First-principles data

| crystal | case | functional | remark | result |
|---|---|---|---|---|
| low-density a-InGaZnO4 (ρ = 5.24 g/cm³) | O atom (neighbours Ga at 1.84 Å (which has 4 O), In at 2.11 Å (5 O), In at 2.12 Å (4 O); 2.98 Å from the defect) at an O vacancy (charge +2; the missing O was bonded to 2 In and 2 Zn; nearest metals Zn at 2.3 Å, In at 2.5 Å, Zn at 3.1 Å, Ga at 3.3 Å and In at 3.3 Å) | r2SCAN ΔSCF | not checked against measurements; a learned potential made the glass; without the cell's charged background, about 0.2 eV higher per unit of positive charge | O 1s XPS binding energy shift vs. the mean over O atoms in the defect-free film 0.76 eV |
| (101) face of alpha-cristobalite SiO2 carrying 4.9 hydroxyls per square nanometre as single silanols | O atom (in Cl2HOZr; bonded to H and Zr; donating an H bond to O) of the adsorbed product of the step O-ZrCl3* + H2O → O-ZrCl2(OH)* + HCl (earlier: ZrCl4 binds at O-H and loses Cl as HCl), coverage 0.61 per nm² | PBEsol ΔSCF on r2SCAN+rVV10 geometries | not checked against measurements; the product may have lower forms | O 1s BE shift from O with 2 bonded H neighbors in H2O vapor -2.96 eV |